Simulation summary

When a Ga atom (bonded to 5 O; 2.77 Å from the defect) at an O vacancy with one H 4.1 Å away (charge +1; as H on metal; the missing O was bonded to 3 Ga; the metals nearest to the vacant site are Ga at 2.2 Å, Ga at 2.6 Å, Ga at 2.9 Å, Ga at 3.1 Å and Ga at 3.1 Å) in amorphous In-Ga oxide (In:Ga = 1:5) is calculated with LAK on r²SCAN geometries (remark: such values missed their lab check; a learned potential made the glass; the sign means little, as η is near 1), the quadrupole coupling C_Q of ⁷¹Ga is -15.3 MHz.